Within DD-PBE0 on HSE06 geometries, Ge_Ga–Vac_Ga in GaN (gallium nitride) (charge +1, spin 3/2, about C1 symmetry, nucleus: Ga with 4 N at 1.92 to 1.97 Å, 5.18 Å from the atom with the most spin) (remark: the ground state is unsure) is found to have a ⁶⁹Ga nuclear quadrupole coupling eQV_zz/h of -9.72 MHz and a site spin magnetisation (Voronoi-cell integration) of -0.004 electrons.
Within PBEsol on HSE06 geometries, C on O's site next to interstitial H in β-Ga2O3 [C2/m] (charge 0, spin 1/2, on the O site with 3 Ga at a mean 1.91 Å, about Cs symmetry, nucleus: Ga with 3 O at 1.84 to 1.88 Å and 1 C at 1.91 Å, 1.91 Å from the atom with the most spin) (remark: this charge is never the stable one) is found to have a ⁶⁹Ga nuclear quadrupole coupling eQV_zz/h of -36.0 MHz and a site spin magnetisation (Voronoi-cell integration) of 0.004 electrons.
Al on Zn's site next to interstitial O in InGaZnO4 [P2/m] (Ga and Zn ordered in rows, charge 0, spin 1/2, about C1 symmetry, nucleus: Ga with 4 O at 1.82 to 1.91 Å, 3.43 Å from the atom with the most spin) was studied in HSE06 (remark: this charge is never the stable one), where its ⁶⁹Ga nuclear quadrupole coupling eQV_zz/h equals -31.9 MHz, its quadrupole asymmetry parameter equals 0.18, its site spin magnetisation (Voronoi-cell integration) equals -0.001 electrons, its l = 0 projected spin population in the atom's PAW sphere equals -0.002 electrons, its Np↑ − Np↓ in the atom's PAW sphere equals -0.002 electrons and its integrated d spin density inside the atomic PAW sphere equals 0.005 electrons.